Crystal  Case  Method  Remark  Result
vacuum-separated HfO2 (001) slab containing 6 cation layers and constructed from the monoclinic structure (space group P21/c)  2×1 cell, bare, doped with 1 Ti for Hf per 53 Å² cell, dopants in the second cation layer  LDA on r2SCAN+rVV10 geometries  not checked against measurements  solution energy relative to rutile TiO2 and monoclinic HfO2 0.181 eV per Ti; change in the vacuum level difference across the slab relative to the undoped slab (surface closer to the dopants minus surface farther away) -0.02 eV
a free-standing (100) film of 6 cation layers cut from polar orthorhombic (Pca21) ZrO2  polar axis c, 1×2 cell, bare, doped with 1 Ti for Zr per 51 Å² cell, dopants in the second cation layer  PBEsol on r2SCAN+rVV10 geometries  not checked against measurements; the doped film is only metastable  solution energy relative to rutile TiO2 and monoclinic ZrO2 0.050 eV per Ti; change in the vacuum level difference across the slab relative to the undoped slab (surface closer to the dopants minus surface farther away) -0.02 eV